α-cristobalite SiO₂(101) slab bearing 4.9 single silanols (≡Si-OH) per square nanometer of surface, band of the O-H stretch of OH bonded to Si (one mode per cell) at the reacting site after the step O-H* + RuCpEt(CO)2 → O-Ru(C5H5)(CO)2* + C2H6, simulation cell of 1.6 nm² / r²SCAN+rVV10 (remark: the product may have lower forms) / average interatomic distance in the bonds that stretch: 0.963 Å / longitudinal interatomic force constant (Cartesian IFC) of the bond: 49.2 eV/Å²
single Pt atom adsorbed on Al(111) at a biaxial strain of −1.5% / transition-state theory on PBEsol with r²SCAN+rVV10's prefactor (remark: not checked against measurements; the prefactor is assumed, and may be tenfold off) / per-path rate constant for adatom exchange with a surface atom at 25 °C: 11000 s⁻¹ / per-path rate constant for adatom exchange with a surface atom at 100 °C: 540000 s⁻¹ / per-path rate constant for adatom exchange with a surface atom at 250 °C: 4.4e+07 s⁻¹ / per-path rate constant for adatom exchange with a surface atom at 400 °C: 5e+08 s⁻¹
HCOOH adsorbed on Ru(10-15) precovered with 2.4 Me-amd per nm², 1.69 nm² cell, Me-amd: N,N'-dimethylacetamidinate / r²SCAN+rVV10//rev-vdW-DF2 (remark: the same calculation in rev-vdW-DF2 missed its lab check on clean surfaces) / adsorption energy (negative values indicate binding): -0.92 eV
Cu_Al substitutional defect at the Σ7 (321)[1̄11] symmetric tilt GB in NiAl (CsCl type), replacing Al at the most compressed boundary site, coverage of one solute atom per 0.92 nm² / DFT-r2SCAN (remark: not checked against measurements) / E_seg relative to a substitutional site in bulk NiAl (negative if bound): -0.28 eV
reaction COH* → OH* + C* on Al/Cu-terminated η2-CuAl(001) (axes b < c < a) / r²SCAN+rVV10//rev-vdW-DF2 (remark: the same calculation in rev-vdW-DF2 missed its lab check) / Ea from the adsorbed reactant: 0.11 eV
the aqueous cleavage of the Si-O bond of SiF3-OSiH3 (a cluster model of SiO2) by acid hydrolysis with H3O⁺, 2 further explicit waters, etchant at 1 mol/L, associative path / DLPNO-CCSD(T)/CBS//B3LYP-D4 plus ωB97M-V/SMD solvation (remark: this method missed its lab check; probably too high, as the hydronium must stay beside the bond) / G(reactant complex) − G(separated reactants) at 25 °C: 33.3 kJ mol⁻¹ / free energy of intermediate 1 (adduct) at 25 °C with respect to the separated reactants: 63.0 kJ mol⁻¹ / G_rel of the 2nd TS (2 H transfers, T = 25 °C, zero at isolated reactants): 79.6 kJ mol⁻¹ / relative Gibbs energy of the adduct INT2 (25 °C, separated reactants as zero): 70.0 kJ mol⁻¹ / G_rel of the product complex (25 °C, reference: infinitely separated reactants): 50.4 kJ mol⁻¹
HfO2 (Pca21), Sr on Hf's site next to interstitial H, charge 0, spin 1/2, about C1 symmetry, nucleus: Hf with 7 O at 2.01 to 2.32 Å, 2.09 Å from the atom with the most spin / r²SCAN on HSE06 geometries (remark: this charge is never the stable one; the electron may be partly the host's own; the isotropic part lacks core polarization) / isotropic component of the ¹⁷⁷Hf hyperfine tensor: -21.8 MHz / ¹⁷⁷Hf dipolar HFC A_dip (A∥ = A_iso + 2A_dip): -0.85 MHz
zinc-blende GeSi, Ag_Ge, ordered model, q = -1, n_def = 1×10²⁰ cm⁻³, without phonon-carrier scattering / HSE06 (partly with r²SCAN force constants) + T-matrix and Boltzmann transport (remark: the same calculation in r2SCAN missed its lab check on dopants that give free carriers; rough, as its electronic state depends on the k-points; the real, disordered material conducts heat much less well; the force constants are rough) / drop in κ_lat at T = 300 K: 77 % / defect-induced thermal resistivity at 300 K: 25 m K/kW
amorphous gallium zinc oxide with an atomic Ga:Zn ratio of 1:2, Zn atom (bonded to 4 O; 3.95 Å from the defect) at an O vacancy holding two H (charge +2; as one H on metal and a hydroxyl; the missing O was bonded to 1 Ga and 3 Zn; nearest metals Ga at 1.7 Å, Zn at 2.3 Å, Zn at 2.8 Å, Zn at 3.0 Å and Zn at 3.4 Å) / DFT-r2SCAN (remark: such values missed their lab check; a learned potential made the glass; the sign means little, as η is near 1) / ⁶⁷Zn C_Q: -39.2 MHz / asymmetry ηQ of the quadrupole coupling tensor: 0.98
HCOOH* dissociation to COOH* and H* on the Ir(211) surface with 1.6 preadsorbed EtCp ligands per nm², A = 1.82 nm² / optB88-vdW//rev-vdW-DF2 (remark: the same calculation in rev-vdW-DF2 missed its lab check on clean surfaces' barriers; the clean surface's cell may differ in width; the clean surface's value is doubtful) / ΔEa,app (covered − clean), with gas-phase reference states: 0.22 eV
near-interface As dangling bond backed by Al, Ga and In (one each) in an Al2O3 on As-terminated In0.5Ga0.5As(001) stack, 1.1 Å into the In0.5Ga0.5As from interface 1, the upper As-terminated (001) face of In0.5Ga0.5As against Al2O3, total charge 0, reaction: As-H + H′2 → As-H′ + HH′ / DFT-r2SCAN (remark: one path at one site in one model; an end point may not be fully relaxed; the path dips below its end; not checked against measurements) / reaction energy: 0.00 eV
monoclinic gallium sesquioxide, In_Ga-Li_Ga, charge state -1, total spin 1/2, Ga sites with CN = 4 (avg. Ga–O 1.84 Å) and CN = 6 (avg. 2.00 Å), point group ≈ C1 / PBEsol on HSE06 geometries / combined contribution of all gallium atoms to the net spin magnetisation: -0.01 electrons / combined contribution of all indium atoms to the net spin magnetisation: 0.00 electrons / combined contribution of all lithium atoms to the net spin magnetisation: 0.00 electrons / combined contribution of all oxygen atoms to the net spin magnetisation: 1.01 electrons
reaction 1/2 [Cu(iPr-amd)]2(g) + 1/2 H2O2(g) → Cu(s) + CH3CH(CH3)NC(CH3)NC(CH3)CH3(g) + H2O(g), iPr-amd: N,N'-diisopropylacetamidinate / ωB97M(2) with measured sublimation enthalpies (remark: the same calculation in ωB97M-V missed its lab check) / enthalpy change of the reaction at 298 K: -0.94 eV
O diffusing outward at the Al-terminated γ-phase TiAl(110) surface, indices of the four-atom cell, the most weakly bound atom of an adsorbed layer of 10.2 O atoms/nm² (7 per cell), with the others left on the surface, from its most stable site up to 2.15 Å deep to that on the surface / BEEF-vdW + harmonic transition-state theory on rescaled rev-vdW-DF2 geometries and vibrations (remark: not checked against measurements; metastable, as a structure with another adatom moved lies lower; a lower minimum on the inner side makes the barrier from there higher; the saddle leads to a state with another adatom moved) / log₁₀ k (T = 200 °C, k in s⁻¹): 6.9 / log₁₀ k (T = 300 °C, k in s⁻¹): 8.0 / log₁₀ k (T = 400 °C, k in s⁻¹): 8.8
polar orthorhombic Hf₀.₇₅Zr₀.₂₅O₂ (space group 29) with cation-site Ba at 6.25% and compensating O vacancies on 3.12% of the O sublattice, fully relaxed Hf₂₃Zr₇Ba₂O₆₂ supercell, one special quasi-random structure / DFT-r2SCAN (remark: not checked against measurements) / Hill average of the bulk modulus, KH: 184 GPa / GH: 98 GPa
gas-phase protolytic ligand exchange between HfF₄ and (CH₃)₃CNH₂ forming Hf((CH₃)₃CNH)F₃ and HF / PBE0-D3(BJ)//ωB97X-D3(BJ) (remark: the same calculation in ωB97M-V missed its lab check on transition metals' reaction enthalpies) / ΔrH(298 K): 92.9 kJ mol⁻¹
bilayer of PtSSe (S-Pt-Se from the bottom) on PtSSe (Se-Pt-S from the bottom) in AcB CaB stacking, anion positions in capital letters, lowest atomic plane first / rev-vdW-DF2 (remark: not checked against measurements) / out-of-plane potential difference (top minus bottom, in vacuum): -99.5 mV / interlayer shear mode frequency in the rigid-layer approximation: 19.5 cm^-1 / interlayer breathing frequency ωLB in the rigid-layer model: 30.2 cm^-1 / atom-averaged electrostatic potential of the upper layer minus that of the lower layer: -88.5 mV
amorphous indium gallium oxide with an atomic In:Ga ratio of 1:1, O atom (bonded to 3 Ga; 3.60 Å from the defect) at an O vacancy (charge +2; the missing O was bonded to 2 In and 2 Ga; nearest metals Ga at 2.0 Å, Ga at 2.1 Å, In at 2.4 Å, In at 2.5 Å and Ga at 3.2 Å) / LAK on r²SCAN geometries (remark: such values missed their lab check; a learned potential made the glass) / C_Q(¹⁷O): 5.66 MHz
reaction SiH₂I₂* → SiH₂I* + I* on Si-terminated CoSi₂(111) precovered with 3.4 (EtCp) per nm², A = 1.49 nm² / r²SCAN+rVV10//rev-vdW-DF2 (remark: not checked against measurements; the layer rearranges into a higher form than its reference, and a lower one may exist; the layer has a lower arrangement that the search missed) / reaction energy with each species adsorbed separately: -0.86 eV
H₃O⁺-assisted hydrolytic cleavage of the Ge–O linkage of Ge(OH)₃-OSiH₃ (a molecular model of SiGe oxide) in water, extra explicit waters: 6, etchant: 1 M, mechanism: associative / ωB97M-V/SMD//B3LYP-D4 (remark: this method missed its lab check; in ωB97M-V/SMD it lies below a neighboring minimum, so is no barrier from that side; probably too high, as the hydronium must stay beside the bond) / G_rel of the 2nd TS (2 H transfers, T = 25 °C, zero at isolated reactants): 37.6 kJ mol⁻¹
gallium mononitride (GaN), Ca_Ga-P_N, charge +1, atom: Ga with 3 N at 1.86 to 2.09 Å and 1 P at 2.16 Å, 2.2 Å from the defect / PBEsol ΔSCF on r²SCAN geometries (remark: such values missed their lab check, which had only other elements) / Ga 2p core-level shift relative to the perfect crystal: 0.90 eV
sapphire (aluminum(III) oxide), Si_Al-Y_Al, charge -1, atom: Y with 6 O at 2.15 to 2.22 Å and 1 Si at 2.61 Å, part of the defect / PBEsol ΔSCF on r²SCAN geometries (remark: such values missed their lab check, which had only other elements) / Y 3d BE shift referenced to the yttrium-on-aluminum defect with charge 0: -2.13 eV
titanium disilicide (TiSi₂) (#70), argon interstitial migration, equilibrium position: Ar on the Si sublattice with the Si ejected, c > b > a / DFT-r2SCAN (remark: not checked against measurements; the small cell strains the interstitial, raising its energy; the small cell strains the saddle, raising its energy; an unconverged hop may be higher; a lower path may have been missed; by separate channels that join only at a higher energy) / diffusion barrier in the (010) plane without zero-point correction: 1.03 eV / Em in the (010) plane (incl. ZPE): 1.03 eV
single Ag adatom at a triangular-microfacet step edge (B step) on the (0001) face of Zn / r²SCAN+rVV10 / dNN(Zn) at the step foot: 2.59 Å / AIM atomic charge at the step's foot: -0.16 e / absolute Hirshfeld spin magnetic moment at the base of the step: 0.00 μB
Si(100)-(2×1):H with one H on each dimer atom, etch step (*Si)Si(OH)3 + H2O(g) + H2O(g) → *SiH + H2O(g) + Si(OH)4(g) (H2O breaking the last Si-Si back bond, with a second H2O as the proton's relay; once the site has reacted with 2 H2O), cell area 1.18 nm² / r²SCAN+rVV10 (remark: the saddle may be that of another motion) / lower bound on ν‡, the imaginary frequency at the saddle point: 66 cm^-1
amorphous HfOF2, reaction Hf(TMEDA)* + 4 F* → Hf vacancy + HfF4(TMEDA)(g) (TMEDA = tetramethylethylenediamine) at a top Hf atom (originally bonded to 6 F), 1.39 nm² cell / HSE06-D3(BJ)//r²SCAN+rVV10 (remark: not checked against measurements; one site of one small amorphous model) / E_des of the etch product: 2.63 eV
BiSbTe₃ (#10), N_Te, ordered-alloy host, defect on the 2n Wyckoff position with 1 Sb and 2 Bi neighbours (mean distance 3.04 Å), growth extreme that favours the defect, μ_N − μ_N(elemental) = -1.03 eV, μ_Te − μ_Te(elemental) = -0.22 eV / r²SCAN+rVV10 with HSE06 band edges (remark: an unsure finite-size correction; not checked against measurements) / energy of formation for net charge +1 with the electron chemical potential at the VBM: 4.10 eV / energy of formation for net charge -1 with the electron chemical potential at the VBM: 3.42 eV / formation energy with the Fermi level at midgap: 3.11 eV
surface reaction SiH₃N(CH₃)₂* → SiH₂N(CH₃)₂* + H* over IrSi(011), Si-terminated, axes b < a < c, with a preadsorbed Ir density of 19.1 per nm², A = 1.57 nm² / rev-vdW-DF2 (remark: this method missed its lab check on clean surfaces' barriers; the saddle is mainly another motion than the bond's breaking; the clean surface's value is doubtful) / ΔEa,app (covered − clean), with gas-phase reference states: -0.11 eV
Rh/Pt(111) (single adatom) / RPBE (remark: the same calculation in r2SCAN+rVV10 missed its lab check on metal adatoms) / adatom adsorption energy, E_ads = E(slab+atom) − E(slab) − E(atom): -3.600 eV
WSi2 (I4/mmm), interstitial S, under 1 bar of S2, if no compound forms / PBEsol on rescaled r²SCAN geometries (remark: not checked against measurements) / common logarithm of the equilibrium S-to-host atom ratio in solid solution at 100 °C: -83.5 / common logarithm of the equilibrium S-to-host atom ratio in solid solution at 400 °C: -48.6 / common logarithm of the equilibrium S-to-host atom ratio in solid solution at 800 °C: -32.4
amorphous In-Ga-Zn-O (In:Ga:Zn = 3:2:1), O atom (bonded to 2 In and 1 Ga; 3.62 Å from the defect) at interstitial H (charge -1; as a hydroxyl; nearest metals Ga at 2.4 Å, In at 2.7 Å, Ga at 2.8 Å, Ga at 3.0 Å and Ga at 3.0 Å) / LAK on r²SCAN geometries (remark: such values missed their lab check; a learned potential made the glass; metals trap two of the electrons, and in HSE06 such forms are almost never as stable as charge +1) / C_Q(¹⁷O): 4.94 MHz
Si-site vacancy close to the SiO₂/4H-SiC interface, model 4 with SiO₂ on both polar faces, site bound to 4 C in 4H-SiC, 6.4 Å from interface 2, where its (0001̄) carbon face meets SiO₂ / DFT-HSE06 (remark: one site in one model) / integrated spin density in charge state -2: 2 μB / minimum carbon–carbon separation across the vacancy in the -2 charge state: 3.29 Å / Hirshfeld spin population of the most spin-polarized atom, C, charge state -2: 0.54 μB